Simulation summary

compound	space group	functional	highest zone-centre vibration of the computed cell [cm⁻¹]
MgSnP2	I-42d	GGA-PBEsol	359.1